Computed values

Task: estimate the HISS result for Zr2HfS2Se4 (#156) (in the unit cell of Zr2PtS2Se4).
Answer: theoretical band gap 1.21 eV